DFT results

| Compound | Space group | System | Method | Remark | Result |
|---|---|---|---|---|---|
| KLiSO4 | P31c | - | r2SCAN meta-GGA | - | C11 50.3 GPa; C12 38.6 GPa; C13 24.4 GPa; C33 84.6 GPa; C44 23.4 GPa; C15 5.9 GPa |
| BaZnV2O7 | P21/c | - | r2SCAN meta-GGA | - | first moment of the normalized barium partial phonon density of states 87 cm⁻¹; first moment of the normalized zinc partial phonon density of states 167 cm⁻¹; first moment of the normalized vanadium partial phonon density of states 412 cm⁻¹; first moment of the normalized oxygen partial phonon density of states 427 cm⁻¹ |
| orthorhombic Y₂Ru₂Al | Immm, No. 71 | - | r2SCAN meta-GGA | - | square root of the a-axis mean-square displacement of Y at 298 K 0.095 Å; root mean square displacement (RMSD) of Y along the crystallographic b axis at 298 K 0.094 Å; u_rms of Y along c at 298 K 0.085 Å; square root of the a-axis mean-square displacement of Ru at 298 K 0.092 Å; root mean square displacement (RMSD) of Ru along the crystallographic b axis at 298 K 0.094 Å; u_rms of Ru along c at 298 K 0.106 Å |
| monoclinic ZrTiO₄ | P2/c, No. 13 | at 600 K | r2SCAN meta-GGA | - | κ_L 3.7 W/m·K; κ_lat without phonon-isotope scattering 3.7 W/m·K; lattice thermal conductivity at a grain size of 100 nm 3.3 W/m·K; thermal diffusivity due to phonons 1.0 mm²/s; C_V per unit volume 3.58 MJ/(m³ K); anharmonic linewidth/frequency (heat-capacity-weighted, %) 5.2 |
| LaAgF4 | P4/mmm | holes | HSE06 with spin–orbit coupling | The holes are so heavy that they may hop rather than move in bands, which the calculation assumes | 600 K Seebeck coefficient when doped to 1e+18 carriers per cubic centimeter 859 uV/K; 600 K Seebeck coefficient when doped to 1e+19 carriers per cubic centimeter 661 uV/K; 600 K Seebeck coefficient when doped to 1e+20 carriers per cubic centimeter 462 uV/K; 600 K Seebeck coefficient when doped to 1e+21 carriers per cubic centimeter 263 uV/K |
| orthorhombic Sc₂Te₃ | Immm, No. 71 | at 300 K | r²SCAN+rVV10 | - | median heat-carrier MFP 28 nm; median v_g (heat carriers) 2.0 km/s; median phonon lifetime (heat-carrying modes) 17 ps |
| Ca3ZnO4 | Cmmm | holes | r²SCAN with spin–orbit coupling | - | 600 K Seebeck coefficient when doped to 1e+18 carriers per cubic centimeter 830 uV/K; 600 K Seebeck coefficient when doped to 1e+19 carriers per cubic centimeter 632 uV/K; 600 K Seebeck coefficient when doped to 1e+20 carriers per cubic centimeter 435 uV/K; 600 K Seebeck coefficient when doped to 1e+21 carriers per cubic centimeter 249 uV/K |
| rhombohedral GaVF₆ | R3̄, No. 148 | - | r²SCAN+U | - | u_rms of Ga along c at 298 K 0.071 Å; rms vibrational amplitude of gallium in a direction perpendicular to c at 298 K 0.074 Å; u_rms of V along c at 298 K 0.070 Å; rms vibrational amplitude of vanadium in a direction perpendicular to c at 298 K 0.072 Å; u_rms of F along c at 298 K 0.104 Å; rms vibrational amplitude of fluorine in a direction perpendicular to c at 298 K 0.101 Å |
| triclinic CuCoP₂O₇ | P1, No. 1 | - | r²SCAN+U and HSE06 | signs depend on the cell's orientation | piezoelectric polarisation per unit strain, e11 -0.39 C m⁻²; piezoelectric polarisation per unit strain, e12 0.73 C m⁻²; piezoelectric polarisation per unit strain, e13 -0.65 C m⁻²; piezoelectric polarisation per unit strain, e14 0.01 C m⁻²; piezoelectric polarisation per unit strain, e15 -0.60 C m⁻²; piezoelectric polarisation per unit strain, e16 0.99 C m⁻² |
| trigonal MgNi₂F₆ | P3̄1m, No. 162 | - | r²SCAN+U | - | net spin moment 0.00 μB/atom |
| tetragonal Al₂BiSb | I4̄2d, No. 122 | - | r²SCAN with spin–orbit coupling | The undoped crystal's own electrons and holes change the coefficient by 10 μV/K or more up to 10¹⁸ per cm³ at 900 K, and the second set's often at heavier doping and lower temperature too. Those values hang on the gap, and on giving electrons and holes the same relaxation time. r2SCAN usually makes a gap too narrow. HSE06 gives these bands a gap of 0.86 eV | intrinsic thermopower at 600 K with a scattering rate proportional to the density of states -575 uV/K; intrinsic thermopower at 900 K with a scattering rate proportional to the density of states -315 uV/K |
| Li2MgSi | P-43m | - | r2SCAN meta-GGA | - | electron Fröhlich coupling constant 0.470; E_b (electron polaron) 18 meV; hole polaron coupling constant (Froehlich alpha) 0.331; hole polaron stabilization energy 13 meV; m_pol (holes) 0.28 m0; average energy of the polar longitudinal-optic modes 38 meV |
| orthorhombic CuAsS₂ | Pnma, No. 62 | - | r²SCAN+rVV10 | - | first moment of the normalized copper partial phonon density of states 130 cm⁻¹; first moment of the normalized arsenic partial phonon density of states 144 cm⁻¹; first moment of the normalized sulfur partial phonon density of states 252 cm⁻¹ |
| LiBaPO4 | P31c | electrons | HSE06 with spin–orbit coupling | - | 600 K Seebeck coefficient when doped to 1e+18 carriers per cubic centimeter -508 uV/K; 600 K Seebeck coefficient when doped to 1e+19 carriers per cubic centimeter -312 uV/K; 600 K Seebeck coefficient when doped to 1e+20 carriers per cubic centimeter -135 uV/K |
| YCoGe | Pnma | - | r2SCAN meta-GGA | - | mean linear CTE at 300 K 12.1 ppm/K; mean α_L (300–1000 K) 12.6 ppm/K; fully quasi-harmonic thermal expansion coefficient at 300 K 12.8 ppm/K; Gruneisen constant at 300 K 1.47; (∂P/∂T)_V at 300 K 3.3 MPa/K; zero-point volume expansion 0.45 % of volume |
| rhombohedral BaMg(SO₄)₂ | R3̄, No. 148 | - | r2SCAN meta-GGA | - | frequency of the highest phonon mode 1223 cm⁻¹; frequency of the highest longitudinal optical (LO) mode at the Γ point 1220 cm⁻¹; average phonon wavenumber 492 cm⁻¹; first-moment Debye temperature 944 K; largest frequency gap in the phonon band structure 343 cm⁻¹; ZPE 91.5 meV atom⁻¹ |